Simulation summary

CaHInSi (No. 156)
functional: HISS
lowest zone-centre optic mode frequency (negative when imaginary): 122.5 cm⁻¹

ScZnZr (No. 129)
functional: SevenNet-l3i5 (machine-learned potential)
lowest zone-centre optic mode frequency (negative when imaginary): 71.14 cm⁻¹

YLuPAsO8 (I-4m2)
functional: r²SCAN
lowest zone-centre optic mode frequency (negative when imaginary): 103.9 cm⁻¹
⟨ε∞⟩: 3.262
polarization-averaged long-wavelength refractive index: 1.806
optical anisotropy Δn (ne − no): 0.102

AlZn3 (No. 166), +1.5% biaxial strain in the (0001) plane
functional: HSE06
remark: doubtful: differences from other cells or methods may come from unequal k-meshes, smearings or other settings
lowest zone-centre optic mode frequency (negative when imaginary): 69.32 cm⁻¹

Si2Sn3 (No. 44), +0.5% uniaxial strain along [010]
functional: SevenNet-l3i5 (machine-learned potential)
lowest zone-centre optic mode frequency (negative when imaginary): 34.47 cm⁻¹

PtSiTi (No. 189)
functional: r²SCAN
lowest zone-centre optic mode frequency (negative when imaginary): 69.46 cm⁻¹

Bi2CsRbS4 (No. 5), +2.4% shear strain between [100] and [010]
functional: HSE06
lowest zone-centre optic mode frequency (negative when imaginary): 35.20 cm⁻¹

Al4GaSb5 (No. 8)
functional: HSE06
lowest zone-centre optic mode frequency (negative when imaginary): 58.85 cm⁻¹